Simulation summary

the gas-phase reaction Zr(hmds)(OMe)3 → Zr(OMe)3 + hmds (hmds: bis(trimethylsilyl)amido) was studied in a collision-limit estimate on ωB97M(2)//PBE0-D3(BJ) (remark: not checked against measurements), where its log10 of an upper bound on the high-pressure rate constant in s⁻¹ at 200 °C equals -28.4, its log10 of an upper bound on the high-pressure rate constant in s⁻¹ at 300 °C equals -19.7 and its log10 of an upper bound on the high-pressure rate constant in s⁻¹ at 400 °C equals -13.5.
Within ωB97M-V/SMD//B3LYP-D4, the aqueous cleavage of the Si-H bond of Si(SiH3)(CH3)(OH)-H (a cluster model of silicon with carbon) by F⁻ (plus 3 explicit H2O, etchant conc. 1 M, proceeding associatively) (remark: this method missed its lab check) is found to have an electronic energy of the pre-reaction complex with respect to the separated reactants of -43.3 kJ/mol, an Eel(TS1, Si-F formation) − Eel(separated reactants) of -14.5 kJ/mol, a relative electronic energy of the first intermediate (adduct, separated reactants = 0) of -25.5 kJ/mol, a relative electronic energy of TS2 (Si-H scission, separated reactants as zero) of 21.3 kJ/mol, an electronic energy of the bond-cleaved second intermediate (new substituent at the center) measured from the reactants at infinite separation of 11.6 kJ/mol and an electronic energy of the third saddle point (H transfer) relative to the separated-reactant limit of 16.8 kJ/mol.
the CH3CHCl + H channel of gas-phase C2H5Cl dissociation (parent molecule: chloroethane) was studied in ωB97M-V//ωB97X-D3(BJ) (remark: not checked against measurements), where its bond dissociation energy D_0 equals 4.10 eV.
a neutral Al atom interacting with a neutral Mo atom in vacuum (lowest electronic state found, interaction energy divided by the bare nuclear Coulomb repulsion) was studied in scalar-relativistic r2SCAN (remark: not checked against measurements), where its Coulomb screening factor for atoms 0.5 Å apart equals 0.0681, its Coulomb screening factor for atoms 0.6 Å apart equals 0.0458, its Coulomb screening factor for atoms 0.7 Å apart equals 0.0326, its Coulomb screening factor for atoms 0.8 Å apart equals 0.0241, its Coulomb screening factor for atoms 0.9 Å apart equals 0.0179 and its Coulomb screening factor for atoms 1 Å apart equals 0.0131.
Within RPBE on rescaled r2SCAN geometries, cleavage on the (211) plane of RuAl (space group Pm-3m) (cut between atomic planes 1.22 Å apart, with Ru and Al outermost on both sides) (remark: not checked against measurements; may be of another magnetic state) is found to have a relaxed cleavage energy (sum over both faces, 1×1 cell) of 4.70 J m⁻², an unrelaxed work of separation (both surfaces combined) of 4.83 J m⁻² and a peak cohesive stress in unrelaxed cleavage, approximated by the stress at r2SCAN's peak-stress opening of 29.9 GPa.
Within ωB97M-V//r2SCAN+rVV10, EtNH2 adsorbed on Si(100)-(2×1), with one OH and one H on each dimer, and every OH on the same side of the row (molecular adsorption, coverage 0.85 nm⁻²) (remark: not checked against measurements) is found to have a ΔE_ads (negative means binding) of -0.77 eV.
Within r2SCAN, P on Ru's site at the I2 stacking fault on (0001) in hexagonal Ru (space group P63/mmc, #194) is found to have a phosphorus Bader net charge at the nearest site to the fault plane of -0.40 e, a nearest-neighbor distance of P on the site nearest the fault plane of 2.617 Å, a Bader charge of P far from the fault of -0.38 e, a P nearest-neighbour distance far from the fault plane of 2.597 Å and a ΔV_rel at a site remote from the fault plane of -1.3 Å^3.
Within LAK with a full core hole on r2SCAN geometries, an O atom (neighbours Ga at 1.89 Å (which has 4 O), In at 2.29 Å (5 O), In at 2.34 Å (5 O), In at 2.36 Å (6 O)) in amorphous In-Ga mixed oxide with a molar In-to-Ga ratio of 3:1 (sample 2, generated by quenching, no defect introduced, smeared by 1 eV, energy axis anchored to the peak position measured for ZnO) (remark: not checked against measurements; a learned potential made the glass) is found to have an O K-edge σ_abs at peak 1 of 3 of 1.14 Mb, an O K-edge absorption cross section at the 2nd of 3 peaks of 0.76 Mb and a σ_peak (O K-edge XAS, peak 3 of 3) of 0.65 Mb.
Within LDA on PBEsol geometries, randomly placed Cl atoms on N sites in TiN (space group Fm-3m) (2.9 per 100 lattice sites, or 6% of the N sites) is found to have a density of states at the Fermi level of 0.43 states/(eV atom).
a free-standing θ-Al2O3(100) slab (C2/m) with 6 cation layers (indexed with a = 11.8 Å, b = 2.9 Å, c = 5.6 Å, no adsorbates) was studied in r2SCAN+rVV10 (remark: not checked against measurements; the k-mesh can miss a band edge), where its two-surface average ionization energy (IE) equals 7.12 eV, its E_vac − E_CBM averaged over both faces equals 1.92 eV and its theoretical electronic band gap (counting any surface states) equals 5.21 eV.
Within ωB97X-D3(BJ), gaseous Zn(OMe) (name: methoxozinc) is found to have a Zn–O separation of 1.822 Å.
the gas-phase reaction Zr(NMe2)4 → Zr(NMe2)3 + NMe2 was studied in CCSD(T)//PBE0-D3(BJ) (remark: not checked against measurements), where its bond-breaking enthalpy at 298 K equals 369.7 kJ/mol.
Dicarbonyl(methylcyclopentadienyl)(nitrosyl)molybdenum adsorbed on a full inhibitor layer of acetylacetone (enol) (bound by Hacac → C5H7O2* + ½ H2; 3.3 per nm²) on clean Mo(110) (1.54 nm² surface unit cell) was studied in r2SCAN+rVV10 (remark: not checked against measurements), where its molecular adsorption energy, E(surface + molecule) − E(surface) − E(molecule) equals -0.65 eV.
gaseous AlH2(MeCp) was studied in PBE0-D3(BJ), where its shortest Al-C distance from center to ligand equals 2.243 Å, its longest center-to-ligand Al-C distance equals 2.289 Å, its d(Al-H), central atom to ligand equals 1.59 Å, its intrinsic atomic orbital (IAO) charge on the central Al equals 0.84 e and its net Bader charge on the Al center equals 2.27 e.
Within HSE06//r2SCAN+rVV10, the reaction O(surface) + F2(g) → 2 F(surface) + 1/2 O2(g) on reconstructed fluorinated monoclinic ZrO2(-111) surface bearing F, after replacement of 0.8 O atoms per nm² with 2 F each (surface unit cell of 1.33 nm²) (remark: not checked against measurements; a rebuilt layer, which a real surface needn't reach) is found to have a mean differential reaction energy over the range from zero to this coverage of -4.10 eV.
Within LAK on r2SCAN geometries, an O atom (bonded to 4 Zn; 2.69 Å from the defect) at interstitial H (charge -1; as H on metal; nearest metals Zn at 1.7 Å, Zn at 1.7 Å, In at 2.8 Å, Ga at 3.0 Å and Zn at 3.4 Å) in amorphous In-Ga-Zn oxide (In:Ga:Zn = 1:1:4) (remark: such values missed their lab check; a learned potential made the glass; usually not the lowest form at this charge; the sign means little, as η is near 1) is found to have a C_Q (e²qQ/h) of ¹⁷O of 1.90 MHz.
An O atom (bonded to 2 In, 1 Ga and 1 Zn; 2.89 Å from the defect) at an O vacancy holding one H (charge +1; as H on metal; the missing O was bonded to 2 In, 1 Ga and 1 Zn; nearest metals In at 2.0 Å, Zn at 2.2 Å, In at 2.8 Å, Ga at 3.3 Å and Ga at 3.5 Å) in amorphous InGaZnO4 quenched at 270 K/ps was studied in LAK on r2SCAN geometries (remark: such values missed their lab check; a learned potential made the glass; includes a lasting rearrangement of the glass; the sign means little, as η is near 1), where its C_Q (e²qQ/h) of ¹⁷O equals 2.65 MHz.
solid C6H16F4N2Si (SMILES C[N+]1(C)CC[N+](C)(C)[Si-2]1(F)(F)(F)F) (molecules packed in space group P21, Z(primitive) = 2) was studied in r2SCAN-D4//rev-vdW-DF2 (remark: the same calculation in rev-vdW-DF2 missed its lab check on differences between like compounds; melting and decomposition are ignored), where its log₁₀[p_vap(25 °C)/Pa] equals -5.0, its log₁₀[p_vap(150 °C)/Pa] equals 1.0, its log₁₀[p_vap(200 °C)/Pa] equals 2.5, its log₁₀[p_vap(250 °C)/Pa] equals 3.7 and its subl. temp. (VP = 1 mmHg) equals 461 K.
One N2 molecule in amorphous Al2SiO5 (at one cell's bottleneck, in a ring of 4 Al, 2 Si and 6 O atoms, centred 1.95 Å from the nearest atom of the undisturbed glass, closest contact N to O 2.46 Å) was studied in transition-state theory on r2SCAN+rVV10 (remark: not checked against measurements; a learned potential made the glass; bonds of the glass change; uncertain by an order of magnitude or more; a real film may be far more permeable), where its log10 P at 25 °C for that cell (dilute-gas permeability P in mol/(m·s·Pa)) equals -53.7, its log10 P at 200 °C for that cell (dilute-gas permeability P in mol/(m·s·Pa)) equals -39.4, its log10 P at 400 °C for that cell (dilute-gas permeability P in mol/(m·s·Pa)) equals -32.1 and its log10 P at 900 °C for that cell (dilute-gas permeability P in mol/(m·s·Pa)) equals -24.7.
Within RPBE on rescaled r2SCAN geometries, interstitial F in AuAl2 (space group Fm-3m) (another low site, F next to 2 Al, 1.50 Å from the nearest ideal Al site) (remark: not checked against measurements) is found to have an energy relative to the most stable r2SCAN site (F with 2 Al neighbors) excluding zero-point energy of 0.09 eV.
The reaction [C6H6N]* + HfCl4 → Cl* + [C6H6N]HfCl3 at a full inhibitor layer of aniline (bound by aniline + OH* → C6H6N* + H2O; 4.2 per nm²) on a-HfO2 with a surface OH coverage of 6.7 per nm² (supercell area 1.19 nm², p_gas = 10 Pa) was studied in transition-state theory on ωB97M-V//r2SCAN+rVV10 (remark: not checked against measurements; from a constrained structure, not a true saddle; one patch of a glass that a learned potential made; with estimated vibrations), where its lg(k/s⁻¹) for the reaction starting from the adsorbed state, 250 °C equals 2.4.
Within HSE06, the point defect Mn(Ga) in beta-Ga2O3 (space group C2/m, #12) (charge 0, spin 2, on the Ga site with 6 O at a mean 2.00 Å, about C1 symmetry, nucleus: Ga with 4 O at 1.83 to 1.87 Å, 3.31 Å from the atom with the most spin) (remark: the isotropic part lacks core polarization) is found to have a ⁶⁹Ga principal hyperfine coupling constant (smallest in magnitude) of 8.24 MHz, an intermediate-magnitude principal value of the ⁶⁹Ga hyperfine tensor of 8.26 MHz and a principal value of A(⁶⁹Ga) with the greatest magnitude of 10.4 MHz.
The reaction O(g) → O(surface) on initially bare Cu(111), after adsorbing 4.6 O per nm² (0.66 nm² cell) was studied in r2SCAN+rVV10 (remark: this method missed its lab check), where its mean differential reaction energy over the range from zero to this coverage equals -4.73 eV.
a neutral Sb atom interacting with a neutral Cs atom in vacuum (lowest-lying state found, central collision (b = 0), energy in the centre-of-mass frame) was studied in scalar-relativistic LDA (remark: not checked against measurements), where its classical turning point at 1 eV equals 2.340 Å, its classical turning point at 3 eV equals 2.171 Å, its classical turning point at 10 eV equals 1.913 Å, its classical turning point at 30 eV equals 1.634 Å, its classical turning point at 100 eV equals 1.302 Å and its classical turning point at 300 eV equals 1.017 Å.
Within PBEsol + transition-state theory with r2SCAN vibrations, hexagonal YAl3 (space group P63/mmc, #194) (exactly stoichiometric) (remark: the same calculation in r2SCAN missed its lab check on diffusion in compounds; a lower path may exist) is found to have an Ea of the formula-unit net-transport diffusivity (not tracer) at 300 °C, ⊥ c of 5.42 eV, a log10 of the mass-transport (not tracer) diffusion coefficient of whole formula units in cm²/s at 100 °C in the basal plane of -68.8, a log10 of the mass-transport (not tracer) diffusion coefficient of whole formula units in cm²/s at 300 °C in the basal plane of -43.4 and a log10 of the mass-transport (not tracer) diffusion coefficient of whole formula units in cm²/s at 400 °C in the basal plane of -36.3.
Within ωB97M-V/SMD//B3LYP-D4, the third intermediate in the aqueous cleavage of the Si-O bond of Si(NHSiH3)(OSiH3)(OH)-OSiH3 (a cluster model of silicon oxynitride) by water (helped by H3PO4) (3 further explicit waters, etchant at 1 mol/L, associative path; at this point: adduct) is found to have a Wiberg bond order between the central Si and the leaving O of 0.35, an IAO partial charge of the central Si of 1.85 e and an intrinsic atomic orbital (IAO) charge of the departing oxygen of -0.84 e.
Within HSE06 on r2SCAN+rVV10 geometries, ZrO2:(Y,Ta) in the polar Pca2₁ phase, on 6.25% and 6.25% of cation sites respectively (film orientation (001), 0% biaxial strain, Zr28Y2Ta2O64 simulation cell, one quasi-random structure) (remark: not checked against measurements) is found to have a theoretical electronic band gap (counting any defect levels) of 5.27 eV.
gaseous SiF3Br was studied in PBE0-D3(BJ), where its r(Si-F) between the central atom and the ligand equals 1.567 Å, its r(Si-Br) between the central atom and the ligand equals 2.159 Å, its IAO charge on the central Si equals 1.85 e and its net Bader charge on the Si center equals 3.21 e.
a coherent, periodic (001) multilayer of perovskite-phase SrTiO3 and BaZrO3 (2 and 2 cation planes in turn, stress-free, space group Pc, pseudocubic axes a ≤ b) was studied in PBEsol on r2SCAN+rVV10 geometries (remark: not checked against measurements), where its avg. Sr Born effective charge (BEC, aa component) equals 2.58 e, its mean Born charge of strontium in the b direction equals 2.58 e, its mean Born effective charge Z*cc of Sr equals 2.48 e, its avg. Ba Born effective charge (BEC, aa component) equals 2.73 e, its mean Born charge of barium in the b direction equals 2.73 e and its mean Born effective charge Z*cc of Ba equals 2.84 e.
The etch step *PtF4 + *F → PtF5(g) (the Pt is an adatom, and takes F from the terrace) on Pt(111) with a terrace F coverage of 8.4 nm⁻² (surface unit cell of 1.07 nm²) was studied in RPBE//r2SCAN+rVV10 (remark: not checked against measurements; its electronic state is in doubt), where its energy of reaction to the adsorbed products, desorption energy not included equals -0.08 eV and its reaction energy to the most stable adsorbed product state found equals -0.19 eV.
Within r2SCAN-D4//ωB97X-D3(BJ), the dissociation of gaseous ZnO into Zn and O atoms (remark: not checked against measurements; the neutral has a lower form) is found to have a bond dissociation energy D_0 of 1.46 eV.
The reaction [C5H7O2]* + Hf(OiPr)4 → OiPr* + [C5H7O2]Hf(OiPr)3 (Hf(OiPr)4 = tetraisopropoxohafnium) at a full inhibitor layer of acetylacetone (enol) (bound by Hacac + NH2* → C5H7O2* + NH3; 3.4 per nm²) on NH2/NH-terminated amorphous Si3N4 (4.3 NH2/nm², 4.3 NH/nm²) (1.16 nm² surface unit cell) was studied in r2SCAN+rVV10 (remark: not checked against measurements; crowded by its periodic images; from a constrained structure, not a true saddle; its edge-sharing tetrahedra may be unusually reactive; one patch of a glass that a learned potential made; the slab has a lower form), where its reaction barrier from the adsorbed state equals 5.57 eV.